When Sr2Ag2ZrS5 (space group C2/m) is calculated with GGA-PBEsol, the volume is 21.7 Å³ per atom. We ran r²SCAN on Ga2SeTe2 (space group Cc) and found that its volume is 30.3 Å³ per atom. We ran GGA-PBEsol on TiTaWRu (space group P4mm) and found that its volume is 15.4 Å³ per atom. We ran GGA-PBEsol on CdSn3Te4 (space group P4/mmm) and found that its volume is 30.0 Å³ per atom. When ZnSb2 (space group P21/c, #14) is calculated with MACE-MPA-0 (machine-learned potential), the volume is 31.7 Å³ per atom. We ran WC on La4Cu6ZnCdSn8 (space group I-42m, #121) and found that its volume is 21.6 Å³ per atom. We ran PET-MAD-S 1.6 (machine-learned potential) on Pt4Bi3SbSe4 (space group Cm, #8) and found that its volume is 23.7 Å³ per atom. We ran r²SCAN on CaNi2Ga2 (space group P4/nmm, #129) and found that its volume is 16.4 Å³ per atom. We ran EAM (force field) on Ag8Al (space group I4/mmm, #139) and found that its volume is 17.0 Å³ per atom. We ran r²SCAN on AuAg2In (space group I-4m2, #119) and found that its volume is 18.3 Å³ per atom. We ran vdW-DF-cx on Ti2Sn3S4Se6 (space group Cm) and found that its volume is 23.7 Å³ per atom. When TiNb5Co4Ni2 (space group Imm2) is calculated with PET-OMat-S (machine-learned potential), the volume is 14.2 Å³ per atom. When CsRbPtC2 (space group P3m1, #156) is calculated with GGA-PBEsol, the volume is 27.0 Å³ per atom. When W3S5Te (space group Cm) is calculated with PET-OMat-S+D3(BJ) (machine-learned potential), the volume is 19.0 Å³ per atom. When ZrTi5NbBi (space group Amm2) is calculated with PET-OMat-S (machine-learned potential), the volume is 19.0 Å³ per atom. When BeZn2Te3 (space group P3m1) is calculated with MACE-MPA-0 (machine-learned potential), the volume is 27.4 Å³ per atom. When Ca2IrRhZn4 (space group Amm2, #38) is calculated with r2SCAN+SOC, the volume is 18.9 Å³ per atom. We ran r²SCAN on Ag2GaBO4 (space group I-4) and found that its volume is 11.2 Å³ per atom. When PdSnSe2 (space group R-3m, #166) is calculated with r²SCAN, the volume is 21.3 Å³ per atom. When SiAsS (space group P-1) is calculated with r2SCAN+D3(BJ), the volume is 23.1 Å³ per atom. We ran r²SCAN on NbNi (space group P4/nmm, #129) and found that its volume is 14.4 Å³ per atom. We ran HISS+SOC on IrPd2AgO6 (space group R3) and found that its volume is 12.0 Å³ per atom. When KRb3Ge2I8 (space group Amm2, #38) is calculated with PET-MAD-S 1.6+D3(BJ) (machine-learned potential), the volume is 43.4 Å³ per atom. We ran GGA-PBEsol on Mo2Sn3Te10 (space group C2/m) and found that its volume is 28.2 Å³ per atom. We ran r²SCAN on chalcopyrite ZnSiSb2 and found that its volume is 27.5 Å³ per atom. We ran r²SCAN on PtPd4Ag2Au2 (space group Immm, #71) and found that its volume is 16.0 Å³ per atom. When Sr2Pt2InSn3 (space group Cm, #8) is calculated with r²SCAN, the volume is 25.0 Å³ per atom. When LaIrAl2 (space group Cmcm, #63) is calculated with GGA-PBEsol, the volume is 20.1 Å³ per atom. When Zr3MoHf2Ta2C4N4 (space group C2/m) is calculated with r²SCAN, the volume is 11.7 Å³ per atom. When Pb4ZnCdSn2Te8 (space group I4/mmm, #139) is calculated with GGA-PBEsol, the volume is 30.9 Å³ per atom. We ran GGA-PBEsol on TiMoGe4 (space group F222, #22) and found that its volume is 15.2 Å³ per atom. We ran GFN1-xTB (tight binding) on Si4CSnGe2 (space group Cm, #8) (remark: doubtful: it relaxed to a cell whose proportions differ from the given one's by over 8%) and found that its volume is 19.3 Å³ per atom.